First-principles data

We ran r2SCAN on the Ti-Ni-Al compound TiNi4Al3 (P4/mmm, no. 123) and found that its shear modulus is 82.0 GPa, its Young's modulus E is 213 GPa, its transverse contraction ratio is 0.30, its ρ_calc is 6.21 g/cm³, its bulk modulus −V(∂P/∂V) is 177 GPa and its universal anisotropy index A^U is 1.2.

We ran r²SCAN+rVV10 shifted to the HSE06 gap on Pb2CdBr6 (lead cadmium bromide) (P-3, no. 147) and found that its refractive index in the long-wavelength limit is 2.18, its ε_inf is 4.77, its refractive index at 589 nm is 2.28, its long-wavelength birefringence is 0.091, its birefringence Δn at 589 nm is 0.105 and its Abbe number Vd is 17.

We ran r²SCAN+U on Co3P4O16 (P21/c, no. 14) and found that its mean atoms-in-molecules (AIM) basin volume for Co is 8.1 Å3, its mean atoms-in-molecules (AIM) basin volume for P is 2.8 Å3 and its mean atoms-in-molecules (AIM) basin volume for O is 16.0 Å3.

We ran r2SCAN on the Pa-Pd-Tl compound PaPd6Tl (P4/mmm, no. 123) and found that its average net Bader charge per Pa atom is 1.75 e, its average net Bader charge per Pd atom is -0.35 e and its average net Bader charge per Tl atom is 0.38 e.

When Ba6PdS5 (barium palladium sulfide) (C2/m, no. 12) is calculated with r²SCAN+rVV10, the energy separation between the two highest valence bands is 0.94 eV.

When the Ca-In-Ga compound Ca2InGa2 (C2/m, no. 12) is calculated with r2SCAN, the plasma energy is 3.10 eV, the rms Fermi velocity ⟨v_F²⟩^(1/2) is 5.10 ×10⁵ m/s, the ρλ is 27.7 ×10⁻¹⁶ Ω m², the plasma frequency along the direction where it is lowest is 2.34 eV, the maximum plasma energy ħω_p is 3.88 eV and the electrical resistivity times electron mean free path (ρ·λ) for transport along the best axis is 17.4 ×10⁻¹⁶ Ω m².

When Ni3PtGe4 (nickel platinum germanide) (Pm, no. 6) is calculated with r2SCAN, the Ni 3d partial density of states at the Fermi level per eV per Ni atom is 0.38, the Pt 5d partial density of states at the Fermi level per eV per Pt atom is 0.19, the Ge 4s partial density of states at the Fermi level per eV per Ge atom is 0.067 and the Ge 4p partial density of states at the Fermi level per eV per Ge atom is 0.21.

When the Sr-Pt-Zn-Ga compound SrPtZn2Ga (Imm2, no. 44) is calculated with r2SCAN, the Sr 4d partial density of states at the Fermi level per eV per Sr atom is 0.42, the Pt 5d partial density of states at the Fermi level per eV per Pt atom is 0.28, the Zn 3d partial density of states at the Fermi level per eV per Zn atom is 0.010, the Ga 4s partial density of states at the Fermi level per eV per Ga atom is 0.060 and the Ga 4p partial density of states at the Fermi level per eV per Ga atom is 0.56.

When K6AlP3 (potassium aluminum phosphide) (P21/m, no. 11) is calculated with r²SCAN+rVV10, the K 3p orbital occupancy per atom is 6.0, the mean energy of the filled potassium 3p states measured from the valence band edge is -14.94 eV, the Al 3p orbital occupancy per atom is 2.0, the P 3p orbital occupancy per atom is 4.6 and the mean energy of the filled phosphorus 3p states measured from the valence band edge is -1.19 eV.

We ran r²SCAN+U on Rb2Co(H2P2O7)2·2H2O (P-1, no. 2) and found that its P 3p orbital occupancy per atom is 1.1, its mean energy of the filled phosphorus 3p states measured from the valence band edge is -6.26 eV, its O 2p orbital occupancy per atom is 5.0 and its mean energy of the filled oxygen 2p states measured from the valence band edge is -3.94 eV.

We ran r²SCAN+rVV10 on α-platinum dioxide (P-3m1, no. 164) and found that its Vzz(O) is -8.26 ×10²¹ V/m², its oxygen electric field gradient (EFG) asymmetry parameter is 0.00, its O quadrupolar coupling constant CQ (absolute value) is 5.11 MHz and its highest nuclear quadrupole resonance frequency of oxygen is 1.53 MHz.

We ran r²SCAN+rVV10 on Cs5SbS4Br2 (Amm2) and found that its mean atoms-in-molecules (AIM) basin volume for Cs is 39.6 Å3, its mean atoms-in-molecules (AIM) basin volume for Sb is 19.4 Å3, its mean atoms-in-molecules (AIM) basin volume for S is 39.4 Å3 and its mean atoms-in-molecules (AIM) basin volume for Br is 44.8 Å3.

We ran r2SCAN on the Ca-Hf-Pt-Ga compound Ca2HfPt4Ga3 (P-4m2, no. 115) and found that its plasma energy is 2.88 eV, its rms Fermi velocity ⟨v_F²⟩^(1/2) is 3.39 ×10⁵ m/s, its ρλ is 22.1 ×10⁻¹⁶ Ω m², its plasma frequency along the direction where it is lowest is 1.97 eV, its maximum plasma energy ħω_p is 3.24 eV and its electrical resistivity times electron mean free path (ρ·λ) for transport along the best axis is 17.0 ×10⁻¹⁶ Ω m².

We ran r2SCAN on Ca3Pd4As4 (calcium palladium arsenide) (Pmmm, no. 47) and found that its average interband ε₂ between 800 and 2500 nm is 22.

We ran r2SCAN on ZrCo3Si2 (C2/m) and found that its maximum sphere-projected spin moment is 0.99 μ_B.

We ran r2SCAN on CaBi2TaO8 (Cmmm) and found that its Bi 6s orbital occupancy per atom is 1.2, its band center ε_6s − EF of occupied Bi states is -9.74 eV, its Bi 6p orbital occupancy per atom is 1.1, its band center ε_6p − EF of occupied Bi states is -5.33 eV, its Ta 5d orbital occupancy per atom is 2.3 and its band center ε_5d − EF of occupied Ta states is -4.76 eV.